DFT results

When Fe₂Se₃O₉ (space group P6₃/m, No. 176) (-1.5% strain applied along the [0001] axis) is calculated with DFT-PBEsol (remark: not the ground state; doubtful), the direction-averaged hole mass mh (harmonic mean) is 3.576 m0.

When LuTaO₄ (space group Cmmm, No. 65) is calculated with DFT-r2SCAN (remark: doubtful), the direction-averaged hole mass mh (harmonic mean) is 2.147 m0.

When Ca₃P₂ (space group P3̄m1, No. 164) (+2% strain applied along the [112̄0] axis) is calculated with GLLB-SC, the direction-averaged hole mass mh (harmonic mean) is 0.501 m0.

When TiSiO₄ (space group C2, No. 5) ((010)-plane biaxial strain: +2%, cell clamped out of plane) is calculated with DFT-PBEsol (remark: doubtful), the direction-averaged hole mass mh (harmonic mean) is 1.965 m0.

We ran PBE+D3 on In₅GaAs₂P₄ (space group P1, No. 1) and found that its direction-averaged hole mass mh (harmonic mean) is 0.107 m0.

We ran DFT (LDA) on In₄Cl₃Br (space group P4/mmm, No. 123) (remark: doubtful) and found that its direction-averaged hole mass mh (harmonic mean) is 0.179 m0.

We ran r2SCAN+rVV10 on Cd₂Zn₃S₄Se (space group R3m, No. 160) (at p = 0.5 GPa) and found that its direction-averaged hole mass mh (harmonic mean) is 0.364 m0.

When InSc₃N₄ (space group P6̄m2, No. 187) (shear strain of +0.75% between the [112̄0] and [0001] directions) is calculated with PBE+D3(BJ)-ATM, the direction-averaged hole mass mh (harmonic mean) is 0.302 m0, the E(ε) − E(0) is 0.263 meV/atom and the shear stress τ is 0.830 GPa.